Compound	System	Functional	Remark	Result
free-standing (101) slab of tetragonal (P42/nmc) Hf₀.₅Zr₀.₅O₂ with 6 cation layers	indexed on a 3.6 × 3.6 × 5.2 Å cell, Hf and Zr in alternate planes, 1×2 cell, bare, doped with 1 Si for Hf per 90 Å² cell, dopants in the middle layers	r²SCAN+rVV10	not checked against measurements; its sign can depend on which middle layer the dopants took	change with doping in E_vac(high) − E_vac(low), with high and low denoting the faces as ranked before doping -0.03 eV
freestanding (111)-oriented ZrO₂ thin film 6 cation layers thick, cut from the ferroelectric orthorhombic Pca2_1 phase	polar axis c, with 1 × (OH⁻ added on the positive face and H⁺ added on the negative face), doped with 1 Al for Zr and 1 interstitial H per 46 Å² cell, dopants in the outermost cation layer at the polarization's negative face	LDA on r²SCAN+rVV10 geometries	not checked against measurements; includes a lasting rearrangement of the host; sensitive to the arrangement of H	change in the vacuum level difference across the slab relative to the undoped slab (positively polarised face minus negatively polarised face) -0.71 eV
freestanding (111)-oriented HfO₂ thin film 6 cation layers thick, cut from the ferroelectric orthorhombic Pca2_1 phase	c-axis polarization, (1×2) surface cell, passivated with 2 OH⁻ at the positive polar face and 2 H⁺ at the negative polar face, 1 Si on Hf sites in a 90 Å² cell, dopants mid-film	r²SCAN on r²SCAN+rVV10 geometries	not checked against measurements; sensitive to the arrangement of H; its sign can depend on which middle layer the dopants took	change in the vacuum level difference across the slab relative to the undoped slab (positively polarised face minus negatively polarised face) -0.11 eV
freestanding (001)-oriented Hf₀.₅Zr₀.₅O₂ thin film 6 cation layers thick, cut from the ferroelectric orthorhombic Pca2_1 phase	polar axis c, Hf and Zr in alternate planes, 1×2 cell, with 2 × (OH⁻ added on the positive face and H⁺ added on the negative face), doped with 1 La for Hf and 1 F for O per 53 Å² cell, dopants in the outermost cation layer at the polarization's negative face	r²SCAN+rVV10	not checked against measurements; sensitive to the arrangement of H	change in the vacuum level difference across the slab relative to the undoped slab (positively polarised face minus negatively polarised face) 0.02 eV